Q: What does r²SCAN with a full core hole give for an O atom (of a hydroxyl; neighbours Zn at 2.08 Å (which has 4 O), In at 2.22 Å (6 O), In at 2.25 Å (6 O); H at 0.971 Å; 0.97 Å from the defect) at interstitial H (charge +1; as a hydroxyl; nearest metals In at 2.7 Å, Zn at 2.8 Å, In at 2.8 Å, In at 3.1 Å and In at 3.1 Å) in amorphous InGaZnO4 (cooled at 270 K/ps) (1 eV broadening, energy scale calibrated to ZnO's measured peak) (remark: not checked against measurements; a learned potential made the glass; includes a lasting rearrangement of the glass)?
A: The O K-edge absorption cross section at the 1st of 3 peaks is 1.23 Mb, the O K-edge XANES peak height (absolute cross section, 2nd of 3 peaks) is 1.16 Mb and the oxygen K-edge X-ray absorption cross section at peak 3 of 3 is 0.38 Mb.

Task: estimate the r²SCAN with half a core hole result for an O atom (neighbours Ga at 1.85 Å (which has 4 O), Ga at 1.87 Å (5 O), Ga at 2.07 Å (5 O)) in amorphous In-Ga-Zn oxide (In:Ga:Zn = 2:2:1) (defect-free, quenched sample 3, 1 eV broadening, energy scale calibrated to ZnO's measured peak) (remark: not checked against measurements; a learned potential made the glass).
Answer: O K-edge absorption cross section at the 1st of 4 peaks 1.30 Mb, O K-edge XANES peak height (absolute cross section, 2nd of 4 peaks) 0.90 Mb, oxygen K-edge X-ray absorption cross section at peak 3 of 4 0.81 Mb and oxygen K-edge X-ray absorption cross section at peak 4 of 4 0.43 Mb

Q: What does r²SCAN with half a core hole give for an O atom (neighbours In at 2.11 Å (which has 5 O), In at 2.23 Å (6 O), In at 2.25 Å (5 O), In at 2.42 Å (5 O); 2.62 Å from the defect) at an O vacancy (charge 0; the missing O was bonded to 3 In; nearest metals In at 1.8 Å, In at 1.8 Å, In at 3.0 Å, In at 3.2 Å and In at 3.5 Å) in non-crystalline In–Ga–Zn oxide with [In]:[Ga]:[Zn] = 10:1:1 (1 eV broadening, energy scale calibrated to ZnO's measured peak) (remark: not checked against measurements; a learned potential made the glass)?
A: The O K-edge absorption cross section at the 1st of 4 peaks is 1.19 Mb, the O K-edge XANES peak height (absolute cross section, 2nd of 4 peaks) is 0.95 Mb, the oxygen K-edge X-ray absorption cross section at peak 3 of 4 is 0.87 Mb and the oxygen K-edge X-ray absorption cross section at peak 4 of 4 is 0.37 Mb.

Q: What does r²SCAN with half a core hole give for an O atom (neighbours Ga at 1.83 Å (which has 4 O), Zn at 1.93 Å (4 O), In at 2.22 Å (6 O)) in non-crystalline In–Ga–Zn oxide with [In]:[Ga]:[Zn] = 1:1:4 (defect-free, quenched sample 4, 1 eV broadening, energy scale calibrated to ZnO's measured peak) (remark: not checked against measurements; a learned potential made the glass)?
A: The O K-edge absorption cross section at the 1st of 2 peaks is 1.08 Mb and the O K-edge XANES peak height (absolute cross section, 2nd of 2 peaks) is 0.99 Mb.